Within HSE06 on r2SCAN+rVV10 geometries, antipolar orthorhombic (Pbca) ZrO2 co-doped with 3.12 cat.% Mg and 3.12 cat.% W (zero stress, one Zr30MgWO64 special quasirandom structure (SQS)) (remark: not checked against measurements) is found to have a highest occupied energy level vs. that of the polar Pca2_1 polymorph, aligned on the anions of -0.14 eV and a conduction band minimum relative to that of the polar Pca21 phase (aligned at the anions) of -0.05 eV.
the P21/c monoclinic phase of HfO2 with Al dopants on 3.12% of cation sites and P co-dopants on 3.12% (zero stress, one Hf30AlPO64 special quasirandom structure (SQS)) was studied in HSE06 on r2SCAN+rVV10 geometries (remark: not checked against measurements; a more distorted form of the stress-free polar phase is lower), where its highest occupied energy level vs. that of the polar Pca2_1 polymorph, aligned on the anions equals 0.01 eV and its conduction band minimum relative to that of the polar Pca21 phase (aligned at the anions) equals -0.19 eV.
Within HSE06 on r2SCAN+rVV10 geometries, antipolar orthorhombic (Pbca) HfO2 co-doped with 6.25 cat.% Al and 6.25 cat.% V (zero stress, one Hf28Al2V2O64 special quasirandom structure (SQS)) (remark: not checked against measurements) is found to have a highest occupied energy level vs. that of the polar Pca2_1 polymorph, aligned on the anions of 0.03 eV and a conduction band minimum relative to that of the polar Pca21 phase (aligned at the anions) of -0.25 eV.
Within HSE06 on r2SCAN+rVV10 geometries, yttrium and phosphorus co-doped tetragonal-phase HfO2 (P42/nmc), at 6.25% and 6.25% of cation sites, respectively (zero stress, one Hf28Y2P2O64 special quasirandom structure (SQS)) (remark: not checked against measurements; the tetragonal cell is distorted, and is tetragonal only on average) is found to have a highest occupied energy level vs. that of the polar Pca2_1 polymorph, aligned on the anions of -0.17 eV and a conduction band minimum relative to that of the polar Pca21 phase (aligned at the anions) of 0.13 eV.